Computed values

At the transition-state theory on r²SCAN+rVV10 (no better than guessing on published processes) level, the initial uptake of MoCl5 after the inhibitor aniline (100 Pa; a full layer wherever it stays) on bare NiSi(010), in the setting Pnma, whose b is the shortest axis versus amorphous SiO2 with 4.1 OH per nm² (precursor at 10 Pa) (remark: this method missed its lab check on sticking probabilities; first steps on ideal surfaces, not a film's selectivity; one patch of a glass that a learned potential made; the slab has a lower form; this approach missed its lab check on selectivity; uptake on NiSi(010) is rough; uptake on SiO2 may be too low) shows a decimal log of the ratio of uptake rates on NiSi(010) and on SiO$_2$ at 250 °C of 1.0 and a decimal log of the ratio of uptake rates on NiSi(010) and on SiO$_2$ at 400 °C of 1.8.